Calculated properties

HISS + transition-state theory with a kT/h prefactor predicts that V_O near the SiO2/Si(110) interface (5.0 Å into the amorphous SiO2 from interface 1, total charge 0, reaction: Si-Si + H2 → Si-H + H-Si) (remark: one path at one site in one model; not checked against measurements) has a log10 of the zero-point-corrected forward rate per second (at 125 °C) of -15.0, a log10 of the zero-point-corrected forward rate per second (at 400 °C) of -3.4, a log10 of the zero-point-corrected reverse rate per second (at 125 °C) of -22.5 and a log10 of the zero-point-corrected reverse rate per second (at 400 °C) of -7.8. ωB97X-D3(BJ) gives the reactant complex of the gas-phase oxidative addition MoHCp(CO)2 + H2O → MoH2Cp(OH)(CO)2 (singlet spin state) a O-H distance (bond that the reaction breaks) of 0.97 Å, a O-H Mayer bond order (bond that the reaction breaks) of 0.95, a Mo-O distance (bond that the reaction forms) of 2.31 Å, a Mo-O Mayer bond order (bond that the reaction forms) of 0.32, a Mo-H distance (bond that the reaction forms) of 2.68 Å and a Mo-H Mayer bond order (bond that the reaction forms) of 0.02. r2SCAN with semicore states gives a Zn atom (bonded to 4 O at 1.92 to 2.11 Å) (the higher in coupling of 2 such) in a-InGaZnO (In:Ga:Zn = 1:3:6) (quenched structure 7, no defects) (remark: such values missed their lab check; a learned potential made the glass) a quadrupole coupling C_Q of ⁶⁷Zn of 29.7 MHz. ωB97M-V/SMD//B3LYP-D4 gives Si-N bond breaking by acid hydrolysis (H3O⁺ in water, Si3N4 cluster model Si(NH2)2(OH)-NHSiH3) (explicit solvation by 2 further H2O, 1 mol dm⁻³ etchant, by an associative mechanism) (remark: this method missed its lab check; in ωB97M-V/SMD it lies below a neighboring minimum, so is no barrier from that side) a Gibbs energy of the third transition state relative to the separated reactants (Si-O forms, 25 °C) of -45.1 kJ/mol. harmonic transition-state theory on RPBE//rev-vdW-DF2 predicts that NH3(ads) → NH2(ads) + H(ads) on acetylacetonate-covered Mo(110) (2.3 ligands/nm²) (1.75 nm² cell, acac: acetylacetonate) (remark: the layer has a lower arrangement that the search missed; any barrier to entering the layer is left out) has a log10 of the reaction probability per collision from the gas (300 °C, if the layer doesn't block it) of -7.1. optB88-vdW//rev-vdW-DF2 gives Si2H6* dissociation into SiH3SiH2* and H* on the Si-terminated (112) surface of tetragonal MoSi2 with 4.8 preadsorbed Cl atoms per nm² (1.24 nm² surface supercell) (remark: the same calculation in rev-vdW-DF2 missed its lab check on clean surfaces' barriers; the surface itself rearranges; the layer rearranges into a higher form than its reference, and a lower one may exist; any barrier to entering the layer is left out; only an estimate, as no saddle converged) an energy of the transition state relative to the gas-phase reactant of 0.02 eV. rev-vdW-DF2//r2SCAN+rVV10 gives the etch step (*N)Si(OH)3 + H2O(g) + H2O(g) → *NH + H2O(g) + Si(OH)4(g) (H2O breaking the last Si-N back bond, with a second H2O as the proton's relay; once the site has reacted with 2 H2O; the site also has a dative bond to *NH2) on β-Si3N4(10-10) surface with 4.5 NH2 groups and 4.5 NH groups per nm² (1.32 nm² supercell) (remark: not checked against measurements) a co-adsorption energy of both molecules before reaction (negative if bound) of -1.30 eV, a reaction energy (from the separated reactants to the separated products) of -0.19 eV, a reaction energy (from the separated reactants to the adsorbed products, before desorption) of -1.73 eV and a desorption energy of both gaseous products of 1.54 eV. RPBE//r2SCAN+rVV10 predicts that the etch step CH3F(g) → CH3 (on 3 Ni) + F (on 3 Ni) (CH3F breaking its C-F bond) on bare Ni(111) surface (surface unit cell of 0.83 nm²) (remark: not checked against measurements) has an activation barrier (from the adsorbed state) of 1.26 eV, a transition-state energy (relative to the separated reactants) of 1.51 eV, a reverse barrier of 1.67 eV and an overall barrier (largest rise from any state to a later one) of 1.51 eV. RPBE//r2SCAN+rVV10 predicts that the reaction HF(g) → HF(surface, split or whole) on SrO-ended tetragonal SrTiO3(001) after HF adsorption at 5.0 per nm² on the bare surface (surface unit cell of 1.21 nm²) (remark: not checked against measurements; a rebuilt layer, which a real surface needn't reach) has a mean reaction energy (from zero up to this coverage) of -1.62 eV and a mean reaction energy (from 2.5 per nm² up to this coverage) of -1.40 eV. r2SCAN+rVV10 predicts that a 3-atom Ti cluster on bare rutile TiO2(110) (unreacted with the surface) (remark: this method missed its lab check; rests on an intact structure that is metastable against reacting with the surface; the flat form may be barely stable, or a saddle; depends on the slab's thickness) has an energy of the heaped or upright form less the flat-lying form of 1.93 eV. rev-vdW-DF2 gives the reaction CH3C(CH2)C(CH3)CH3* → dmbd* + H* on Al/Ru-terminated RuAl(110) (dmbd: 2,3-dimethylbutadiene) (remark: not checked against measurements) a reaction energy (each species adsorbed separately) of -0.49 eV. PBEsol on r2SCAN geometries predicts that an interstitial Co atom in a-SiO2 with an OH:Si ratio of 1:6 (q = +3, midgap Fermi level, mean over the most stable site in each supercell) (remark: not checked against measurements; the glass is a bond-switching model; charge or spin leaves the guest in some cells) has a solution energy (against bulk Co) of 8.28 eV and a solution energy (against a free Co atom) of 2.46 eV.